{"formula": "CsKLi2ZrSe4", "sg": "P2", "xc": "DFT (PBEsol)", "cell volume per atom [Å³ per atom]": 29.6}